DFT results

BaMn2PAs (I4mm), (100) surface, 3.8 Å film by optB88-vdW → work function 3.87 eV
tetragonal AgCoY₂ (P4/mmm, #123), Al dopant on a Co site, 1 out of 8 by PBEsol+DMFT → largest lasting moment of a d shell in the paramagnet 0.568 μB, largest instantaneous moment of a d shell 1.519 μB
tetragonal GaZn₄Ca₅ (P4/mmm, #123), (110) surface plane, t_film = 10.2 Å by DFT-LDA (remark: doubtful: it includes the strain energy of another functional's geometry) → surface energy 0.80 J/m²
hexagonal HgO, Co dopant on a Hg site, 1 out of 12 by HSE (remark: doubtful: it includes the strain energy of another functional's geometry) → substitution energy -1.99 eV
tetragonal ordered Hf₀.₅Ti₀.₅N (I4₁/amd, #141), (001) surface plane, t_film = 4.4 Å by DFT-LDA → density of states within about 0.2 eV of the Fermi level 0.493 states/eV per atom
HfAg3 (P4/nmm), (100) surface, 8.0 Å film by GGA-PBEsol → work function 3.85 eV
tetragonal GeSi₂ (I4₁/amd, #141), (110) surface plane, 6.9-Å-thick slab passivated with hydrogen by GGA-PBEsol → electron affinity 3.54 eV
monoclinic GaIn₂P₂As (Cm, #8) by r²SCAN+D3(BJ)-ATM → volume 24.4 Å³ per atom
Sn3Ge4Se2Te5 (Cm), Ga substituting for Sn (site 2 of 3), 1 in 9 by GGA-PBEsol → substitution energy 0.22 eV
Ru2IrCuAl2 (P4/mmm), (110) surface, 8.4 Å film by r²SCAN → work function 4.80 eV
trigonal Zn₆RhY₂ (P3̄m1, #164), (112̄0) surface plane, t_film = 8.4 Å by HSE (remark: doubtful: it includes the strain energy of another functional's geometry) → surface energy 1.22 J/m²
W3B (Cmcm), neutral B vacancy, 24-atom cell, B-rich by r²SCAN → formation energy 2.59 eV
monoclinic NiY₃Te (P2₁/m, #11) by MACE-MPA-0 (machine-learned potential) → volume 26.2 Å³ per atom
orthorhombic Ta₆BaO₁₆ (Amm2, #38), P dopant on an O site (site 4 of 10), 1 out of 32 by r²SCAN → calculated widest gap near the Fermi level 1.291 eV, calculated gap between filled and empty levels 1.291 eV
tetragonal AlPt₅Mg₄ (P4/mmm, #123), neutral Mg antisite on the Pt site (site 1 of 3), 40-atom supercell by HSEsol → density of states within about 0.4 eV of the Fermi level 0.202 states/eV per atom
monoclinic CdCu₂GeS₃Te (Cm, #8), (010) surface plane, t_film = 4.0 Å by HISS+SOC → ionization potential 6.46 eV